a (11-20)-oriented MnRh3Ga2 surface [P-3m1] (4.2 Å slab) was studied in DFT (r2SCAN), where its calculated energy gap equals 0.00 eV. Within hybrid DFT (HSE06), HfZr3O8 [Cm] is found to have a calculated largest energy gap near the Fermi level of 5.670 eV and a calculated electronic gap between occupied and empty levels of 5.670 eV. a (0 1 0)-oriented nickel tungstate surface [P2/c] (5.6 Å slab) was studied in DFT (PBEsol) (remark: not the ground state), where its conduction band minimum below the vacuum level equals 6.50 eV. Within r²SCAN+rVV10, a (11-20)-oriented RhNi2Te6 surface [P-31m] (6.7 Å slab) is found to have a N(E) within ~0.2 eV of E_F of 0.679 states/eV per atom. Zr3S2Se4 [R3] was studied in r²SCAN+D3(BJ), where its volume per atom equals 24.6 A^3/atom. The (100) surface of CdHg2Zn2Se5 [Imm2] (4.2 Å film) was studied in HISS, where its calculated energy gap equals 2.52 eV. Within DFT (PBEsol), the neutral V_N defect (next to 6 Zr) in HfZrCN [P3m1] (32-atom cell, chemical potentials of the pure elements) is found to have an E_form of 2.84 eV. A two-dimensional crystal of WMoS3Se [C2/m] (3-layer-thick film) was studied in r²SCAN+rVV10, where its calculated energy gap equals 1.09 eV. The neutral Zr_i defect in Zr2NiAl8 [P4/mmm] (44-atom supercell) was studied in TM, where its N(E) within ~0.4 eV of E_F equals 0.388 states/eV per atom. Within EV93, FeAsTe [P21/c] is found to have a calculated minimum direct energy gap of 0.795 eV. a (1 1 0)-oriented NiPS surface [Pca21] (7.7 Å slab) was studied in HSE12s (remark: doubtful), where its calculated minimum direct energy gap equals 0.513 eV. The Pb_Co defect in Co3Si [P63/mmc] (site fraction 1/18) was studied in DFT (LDA) (remark: doubtful: it includes the strain energy of another functional's geometry), where its energy of substitution equals 3.92 eV. The Br_Te defect in Pt2Se3Te [Pm] (site fraction 1/4) was studied in BEEF-vdW, where its N(E) within ~0.4 eV of E_F equals 0.356 states/eV per atom. Within DFT (PBEsol), the neutral Ga_Pd defect (13-fold site) in Pd4GaAl3 [R3] (32-atom cell, chemical potentials of the pure elements) (remark: doubtful) is found to have an E_form of 1.58 eV. Within hybrid DFT (HSE06), the As_S defect (site 3 of 4) in Cd5HgS4Te2 [P1] (site fraction 1/16) is found to have an energy of substitution of 2.19 eV. a (0 0 1)-oriented Cd3O2Cl2 surface [P21/c] (8.9 Å slab) was studied in DFT (PBEsol), where its ionisation energy equals 6.50 eV. The (100) surface of In3Al2P2As3 [Imm2] (4.1 Å film) was studied in hybrid DFT (HSE06), where its surface formation energy equals 0.55 J m-2. tetragonal perovskite strontium hafnate was studied in DD-r²SCANH, where its calculated largest energy gap near the Fermi level equals 6.547 eV and its calculated electronic gap between occupied and empty levels equals 6.547 eV. Experimentally, SrHfO3 (cubic perovskite, Pm-3m) has a band gap of 6.1 eV. The (110) surface of VIr3In2 [P4/mmm] (6.2 Å film) was studied in DFT (r2SCAN), where its ⟨d_NN⟩ equals 2.623 Å, its slab thickness between the outermost nuclei equals 4.894 Å and its smallest interatomic separation equals 2.446 Å. Pt substituting for Co (site 1 of 8) in Rh5Co8Ni3 [P3m1] (4.17% Pt) was studied in DFT (PBEsol), where its lattice constant a equals 2.575 Å, its cell length c equals 32.62 Å, its average distance from the dopant site to its 12 nearest neighbors equals 2.551 Å and its relative change in mean atomic volume equals 0.783 %. Within DFT (r2SCAN), ZrTa2N4 [Cmcm] is found to have a ΔE_f of -1.45 eV per atom. V substituting for Pt in fluorite-type PtSn2 [Fm-3m] (1 in 8) was studied in DFT (r2SCAN), where its lattice constant a equals 6.477 Å, its average distance from the dopant site to its 8 nearest neighbors equals 2.785 Å and its relative change in mean atomic volume equals -0.182 %. Within HISS, Cu2ZnSiS2Te2 [C2] is found to have a calculated largest energy gap near the Fermi level of 2.228 eV and a calculated electronic gap between occupied and empty levels of 2.228 eV. Within DFT (r2SCAN), a (1 1 0)-oriented NaLi2AsO4 surface [Pmn21] (8.4 Å slab) is found to have a conduction band minimum below the vacuum level of 0.95 eV.